Task: estimate the PBEsol result for randomly placed F atoms on N sites in TiN (Fm-3m) (2.9 per 100 lattice sites, or 6% of the N sites).
Answer: typical nearest-neighbor distance d(F–F) 4.50 Å, typical separation of F from its nearest N neighbour 2.94 Å, typical separation of F from its nearest Ti neighbour 2.25 Å, typical nearest-neighbor distance d(N–N) 2.96 Å, typical separation of N from its nearest Ti neighbour 2.09 Å and typical nearest-neighbor distance d(Ti–Ti) 2.86 Å